Compound; Symmetry; System; Method; Remark; Result
reaction Rh(MeCp)(chd)* → Rh(MeCp)* + chd* on Rh(111) precovered with 1.3 (MeCp) per nm²; -; 1.57 nm² cell, chd: 1,3-cyclohexadiene; harmonic transition-state theory on optB88-vdW//rev-vdW-DF2; "the same calculation in rev-vdW-DF2 missed its lab check on clean surfaces' barriers; the barrier may be too high, as the path starts above the reactants' lowest state; the saddle is mainly another motion than the bond's breaking; may be too fast, as any rise to the separated fragments isn't counted"; "decadic logarithm of the forward rate coefficient in s⁻¹ at 200 °C -1.6; decadic logarithm of the forward rate coefficient in s⁻¹ at 300 °C 0.7; decadic logarithm of the forward rate coefficient in s⁻¹ at 400 °C 2.4; common logarithm of the reaction probability per surface collision from the gas phase at 300 °C, layer blocking not included -6.5"
SiC; P63mc; In on Si's site at the C core of the Frank partial of vacancy type, 4H polytype, Burgers vector 1/4[0001], line along ⟨11-20⟩, fault plane (0001), lowest core structure found, one defect per 12.3 Å of line; HSE06 on r2SCAN geometries; not checked against measurements; "thermodynamically stable defect charge state at the core, midgap Fermi level -1 e; ground-state charge of the defect in bulk material away from the dislocation, EF at the middle of the band gap -1 e; core-site defect level (+1/0) above bulk Ev 1.11 eV; core-site defect level (0/-1) above bulk Ev 1.53 eV; Fermi level above the bulk VBM at which the defect in the bulk changes between charge states 0 and -1 0.36 eV"
reaction chd* → cyclo[CH2CHCHCHCHCH]* + H* on Mo(110) precovered with 2.3 (Cp) per nm²; -; 1.75 nm² cell, chd: 1,3-cyclohexadiene; harmonic transition-state theory on RPBE//rev-vdW-DF2; "any barrier to entering the layer is left out; may be too fast, as any rise to the separated fragments isn't counted"; common logarithm of the reaction probability per surface collision from the gas phase at 300 °C, layer blocking not included -6.9
a-Ga-Zn-O (cation ratio Ga:Zn = 1:5); -; "O atom (bonded to 1 Ga and 3 Zn; 2.92 Å from the defect) at an O vacancy (charge 0; the missing O was bonded to 1 Ga and 3 Zn; nearest metals Zn at 1.4 Å, Zn at 1.8 Å, Zn at 1.9 Å, Ga at 3.0 Å and Zn at 3.4 Å)"; DFT (r2SCAN); "not checked against measurements; a learned potential made the glass; includes a lasting rearrangement of the glass; with the core hole its sign may differ"; "O 1s binding energy shift without final-state effects, relative to the O average in the defect-free film 0.04 eV; defect-induced initial-state shift in the O 1s binding energy of the same atom -0.15 eV"
β-Si₃N₄(0001) with 6.0 NH and 6.0 Si-H per nm²; -; etch step (*N)2(*NH)SiH + HF(g) → (*N)2SiHF···*NH2 (HF adding across the Si-N back bond (to *NH)), cell area 1.50 nm²; r2SCAN+rVV10; -; shift in the cell's outward dipole moment in the adsorbed-product state, referenced to the surface before the step -0.27 e Å
free-standing θ-Al₂O₃(010) slab (C2/m) with 10 cation layers; -; reference cell for hkl: 11.8 × 2.9 × 5.6 Å, adsorbate loading per face: 3 H₂O per 64 Å²; r2SCAN+rVV10; "the same calculation in HSE06 missed its lab check; sensitive to the arrangement of H; the k-mesh can miss a band edge"; bulk-referenced ionization potential (average of the two surfaces) 7.40 eV
cyclo[C(CH3)(SiCl)CHCHCHCH] adsorbed on Si-terminated ZrSi2(021) (axes c < a < b); -; -; RPBE//rev-vdW-DF2; the same calculation in rev-vdW-DF2 missed its lab check; formation energy referenced to gas-phase CH₄, SiH₄, HCl and H₂ 6.88 eV
bare Co(0001); -; "reaction SiH2* → SiH* + H* (further dissociation; following SiH4 → SiH3* + H* and then SiH3* → SiH2* + H*; the grafted Si is bonded to three Co of the surface), 0.84 nm² cell"; RPBE//r2SCAN+rVV10; not checked against measurements; reaction energy (negative = exothermic) -0.17 eV
non-crystalline In–Ga–Zn oxide with [In]:[Ga]:[Zn] = 2:1:1; -; O atom (bonded to 3 In and 1 Zn at 2.00 to 2.28 Å), defect-free, melt-quenched sample 8; r2SCAN with semicore states; "such values missed their lab check; a learned potential made the glass"; ¹⁷O quadrupolar coupling constant C_Q 2.71 MHz
initially bare α-quartz SiO2(0001), closed by siloxane bridges, after replacing 7.0 O per nm² by S; -; reaction O(surface) + 1/2 S2(g) → S(surface) + 1/2 O2(g), 1.44 nm² supercell; r2SCAN+rVV10; not checked against measurements; ΔEr averaged over coverage from 0 to this value 2.99 eV
c-diindium trioxide; -; silicon–magnesium defect pair (Si_In–Mg_In), charge +1, spin 1/2, on the In site with 6 O at a mean 2.18 Å and the In site with 6 O at a mean 2.19 Å, about C1 symmetry, nucleus: O with 1 Si at 1.68 Å and 1 In at 2.34 Å, 2.62 Å from the atom with the most spin; PBEsol on HSE06 geometries; a lower, rearranged state exists; "isotropic hyperfine interaction with the oxygen-17 nucleus -2.83 MHz; uniaxial hyperfine constant b of the oxygen-17 nucleus (A∥ = a + 2b) -16.6 MHz; ¹⁷O quadrupolar coupling constant CQ -3.51 MHz; integrated spin magnetization in the atom's Voronoi volume 0.103 electrons"
AuAl2; Fm-3m; Na migration by the vacancy mechanism, on Al's site, paired with a vacancy of Al, rich limits set by the pure elements or spontaneous vacancies, ignoring other compounds; optB86b-vdW on r2SCAN geometries; "the same calculation in r2SCAN missed its lab check; diffusion in real samples may be far faster"; "Ea for diffusion, equilibrium cv, Au-rich 1.78 eV; Ea for diffusion, equilibrium cv, Al-rich 2.44 eV"
Si(100)-(2×1), with one OH and one H on each dimer, and every OH on the same side of the row, after 3.4 exchanges per nm² of OH for Cl; -; one impact of a neutral 25 eV Ar atom, θ = 0° from the surface normal, impact parameter b = 1.39 Å (Cl, height 1.9 Å) and 1.74 Å (Si, depth 0.1 Å), T_slab = 0 K, depth = 0 at the topmost host atom, negative above; r2SCAN molecular dynamics; one trajectory, not a mean; "depth of the incident particle at 1.2 fs -5.33 Å; depth of the incident particle at 7.1 fs -4.68 Å; depth of the incident particle at 13 fs -4.03 Å; depth of the incident particle at 19.1 fs -3.38 Å; depth of the incident particle at 25.9 fs -2.75 Å; depth of the incident particle at 33.3 fs -2.16 Å"
Sn-doped m-HfO₂ (P21/c), 6.25 cat% Sn; -; epitaxially strained to the (001) plane of the polar phase at 0% biaxial strain, in its own lowest-energy orientation, single Hf₃₀Sn₂O₆₄ SQS; r2SCAN+rVV10; -; "mean Sn charge state from Bader partitioning, positive for electron loss 2.61 e; mean Hf charge state from Bader partitioning, positive for electron loss 2.72 e; mean O charge state from Bader partitioning, positive for electron loss -1.36 e"
SiH2Cl2 adsorbed on bare monoclinic ZrO2(001); -; coverage 0.93 per nm², intact; ωB97M-V//r2SCAN+rVV10; "not checked against measurements; the surface is metastable, as it has a lower form; at best metastable, as a reacted form is lower in r2SCAN+rVV10; a bond of the surface opens"; Ead (negative values indicate attraction to the surface) -2.39 eV
Ir(CO)* → Ir* + CO* on the Al/Ir-terminated IrAl(110) surface with 6.8 Al(CH₃) nm⁻² preadsorbed; -; supercell area of 1.02 nm²; harmonic transition-state theory on RPBE//rev-vdW-DF2; "the layer rearranges into a higher form than its reference, and a lower one may exist; the barrier may be too high, as the path starts above the reactants' lowest state"; log10 kb (s⁻¹ per site, unit coverages) at 300 °C 3.2
α-GeSe; Pnma; interstitial Cr; hybrid DFT (HSE06); -; nearest-neighbour Cr–Se distance, charge state -1 2.42 Å
vanadium aluminium carbide (V₂AlC); P6₃/mmc, hexagonal; vacancy-mediated osmium diffusion, Al-site substitutional–vacancy pair, vacancy also on the Al site; DFT (r2SCAN); "not checked against measurements; activation energies built on it missed their lab check"; "migration energy in the (001) plane 1.40 eV; maximum saddle-point energy of the dopant-moving jumps, with the lowest dopant–vacancy pair as zero 1.40 eV"
amorphous In-Zn oxide (In:Zn = 5:1); -; In atom (bonded to 5 O at 2.08 to 2.21 Å), defect-free, quenched sample 6; r2SCAN with semicore states; "such values missed their lab check, which had only other elements; a learned potential made the glass"; ¹¹⁵In quadrupole coupling C_Q (eQV_zz/h) 246 MHz
non-crystalline In–Ga–Zn oxide with [In]:[Ga]:[Zn] = 3:2:1; -; "O atom (bonded to 3 In and 1 Zn; 2.82 Å from the defect) at interstitial H (charge +1; as a hydroxyl; nearest metals Ga at 2.5 Å, In at 2.6 Å, In at 2.8 Å, In at 3.1 Å and In at 3.3 Å)"; LAK on r2SCAN geometries; "such values missed their lab check; a learned potential made the glass"; ¹⁷O quadrupolar coupling constant C_Q -2.33 MHz
Si2N2O; Cmc21; vacancy of N, charge +3, atom: Si with 2 O at 1.59 to 1.93 Å, 2 N at 1.68 to 1.70 Å and 1 Si at 2.45 Å, 2.7 Å from the defect; PBEsol ΔSCF on r2SCAN geometries; "such values missed their lab check; metastable, as the same atoms form a lower defect; a lower, rearranged state exists; the frozen core may make Si's shifts 10 to 20% too large"; Si 2p binding energy shift with respect to the pristine bulk 2.48 eV
layered hexagonal (held flat) AlN with Mg on 12.5% of the cation sites and Hf on 12.5% of the cation sites, with the dopants filling adjacent basal planes in turn; -; Al₃₆Mg₆Hf₆N₄₈ periodic cell, no epitaxial constraint, relaxed lattice; DFT (PBEsol); not checked against measurements; "a-axis lattice constant 3.420 Å; c-axis lattice parameter 4.194 Å"
missing O atom near the interface of a Si₄O₅N₂ film on Si(001); -; 4.7 Å into the amorphous Si4O5N2 from interface 1, total charge 0, reaction: among the atoms of Si-Si + HF, a step that breaks F-H and forms Si-H and Si-F; HISS + transition-state theory with a kT/h prefactor; "one path at one site in one model; a more direct path may be much lower; the products have a lower arrangement; not checked against measurements"; "log10 of the reverse-reaction rate per second with zero-point vibrational energy correction, 125 °C -44.8; log10 of the reverse-reaction rate per second with zero-point vibrational energy correction, 400 °C -21.0"
AlH₃(N(CH₃)₃) adsorbed on the Al/Co-terminated (110) surface of CoAl, precovered with 3.3 PF₃/nm²; -; supercell area of 0.91 nm²; optB88-vdW//rev-vdW-DF2; the same calculation in rev-vdW-DF2 missed its lab check on clean surfaces; adsorption energy, with more negative values meaning stronger binding -3.37 eV
twinned bicrystal of MnP-type NiSi with fluorine in the interstices of its (111) twin boundary; -; 0.88 solutes per nm² of boundary; r2SCAN + Landauer transport; "this method missed its lab check on pure metals' clean boundaries; may not be converged"; "solute contribution to the specific grain boundary resistance 0.12 fΩ m²; area-specific resistance 1.68 fΩ m²; average reflection probability R 50.7 %; Landauer conductance per unit cross-sectional area 0.3019 ×10¹⁵ S/m²"
Si₂H₆* → SiH₃SiH₂* + H* on Co/Si-terminated CoSi(100) with 2.6 acac per nm²; -; 1.56 nm² cell, acac: acetylacetonate; optB88-vdW//rev-vdW-DF2; "not checked against measurements; the surface itself rearranges; the layer rearranges into a higher form than its reference, and a lower one may exist; it may split as it lands"; reaction energy E_rxn, non-interacting separate adsorbates -0.25 eV
the gas-phase ligand exchange CoCl2 + Zn(C2H5)2 → Co(C2H5)Cl + Zn(C2H5)Cl; -; -; collision-limit rate theory on r2SCAN-D4//ωB97X-D3(BJ); "not checked against measurements; no saddle was found, and the real rate may be far lower; the pair may be trapped as a complex"; "base-10 logarithm of an upper limit to the limiting high-pressure rate constant k∞ in cm³ molecule⁻¹ s⁻¹ at 100 °C -9.6; base-10 logarithm of an upper limit to the limiting high-pressure rate constant k∞ in cm³ molecule⁻¹ s⁻¹ at 200 °C -9.6; base-10 logarithm of an upper limit to the limiting high-pressure rate constant k∞ in cm³ molecule⁻¹ s⁻¹ at 300 °C -9.5; base-10 logarithm of an upper limit to the limiting high-pressure rate constant k∞ in cm³ molecule⁻¹ s⁻¹ at 400 °C -9.5"
InAl₃P₄; P4̄3m, cubic; gadolinium at the aluminum position, ordered alloy, chemical potentials referenced to the elemental phases; rev-vdW-DF2 with HSE06 band edges; "not converged with the cell's size; the guest's 4f shell is frozen; not checked against measurements"; "ΔHf (EF = E_VBM + Eg/2) 0.18 eV; stable charge state q at midgap EF 0.00 e"
non-crystalline In–Ga–Zn oxide with [In]:[Ga]:[Zn] = 2:3:1; -; O atom (bonded to 2 Ga and 1 Zn at 1.87 to 2.00 Å), defect-free, melt-quenched sample 8; r2SCAN with semicore states; "such values missed their lab check; a learned potential made the glass"; ¹⁷O quadrupolar coupling constant C_Q 5.96 MHz
non-crystalline In–Ga–Zn oxide with [In]:[Ga]:[Zn] = 5:1:3; -; "O atom (of those within 4 Å) whose 1s level changes most at an O vacancy holding one H (charge -1; with two electrons trapped on metals)"; r2SCAN ΔSCF; "not checked against measurements; a learned potential made the glass; most sites may ionize in a larger cell; most sites are probably less stable than at charge +1"; site-to-site variation (1σ) in the O 1s core-level shift across 18 sites 0.41 eV
H-terminated diamond(111) with a single H on every uppermost C atom; -; etch step (*C)3CH + HF(g) → (*C)2CHF + *CH (HF breaking the C-C back bond), cell area 0.88 nm²; r2SCAN+rVV10; not checked against measurements; "initial-state adsorption energy Ead (negative for binding) -0.13 eV; product energy relative to the separated reactants 5.00 eV"
a-In-Zn-O (cation ratio In:Zn = 2:1); -; "O atom (bonded to 2 In and 2 Zn; 3.44 Å from the defect) at an O vacancy (charge +2; the missing O was bonded to 3 In; nearest metals In at 2.0 Å, In at 2.5 Å, In at 3.4 Å, In at 3.5 Å and In at 3.7 Å)"; DFT (r2SCAN); "such values missed their lab check; a learned potential made the glass"; "¹⁷O quadrupolar coupling constant C_Q 3.91 MHz; asymmetry parameter η of the electric field gradient tensor 0.75"